Q: What does r2SCAN give for orthorhombic tantalum chromium nitride (TaCrN₂) (Imm2, no. 44)?
A: The formation energy is -0.88 eV per atom.